DFT results

formula; space group; system; functional; remark; ²⁹Si HFC Axx (principal value of smallest magnitude) [MHz]; middle principal silicon-29 HFC value by magnitude [MHz]; largest-magnitude principal value of the ²⁹Si hyperfine tensor [MHz]
4H-SiC; P63mc; O on C's site next to interstitial O, 4H polytype, charge +1, spin 1/2, on the hexagonal site of C, about Cs symmetry, nucleus: Si with 4 C at 1.87 to 1.89 Å, 2.98 Å from the atom with the most spin; HSE; "this charge is never the stable one; the isotropic part lacks core polarization"; -26.4; -27.9; -36.1
Si; -; defect pair of a gold substitutional and a boron substitutional, charge +1, spin 1/2, about C3v symmetry, nucleus: Si with 3 Si at 2.35 to 2.37 Å and 1 Au at 2.51 Å, 4.09 Å from the atom with the most spin, mean of 3 alike; HSE; "sensitive to the k-mesh; rough, as it's sensitive to the k-mesh; the isotropic part lacks core polarization"; -8.62; -9.90; -22.8
α-quartz SiO2; P3221; Zr on Si's site next to a vacancy of O, charge -1, spin 1/2, about C1 symmetry, nucleus: Si with 4 O at 1.58 to 1.63 Å, 3.27 Å from the atom with the most spin; HSE; the isotropic part lacks core polarization; -18.4; -18.8; -21.9
β-Si3N4; -; defect pair of a carbon dopant on a silicon site and an oxygen dopant on a nitrogen site, charge -2, spin 1/2, on the N site with 3 Si at a mean 1.74 Å, about C1 symmetry, nucleus: Si with 4 N at 1.74 to 1.76 Å, 2.92 Å from the atom with the most spin; HSE; the isotropic part lacks core polarization; -30.2; -31.0; -38.9